## tetragonal HgIn$_{2}$SiSe$_{4}$S$_{2}$ in P-4, No. 81
HSE06 results
calculated E$_{g}$: 1.63 eV

## hexagonal LiMgB$_{3}$C$_{3}$ in P6$_{3}$22, No. 182, (0001) slab
r2SCAN+rVV10 results
semilocal IP: 3.24 eV
electron affinity (semilocal DFT): 2.14 eV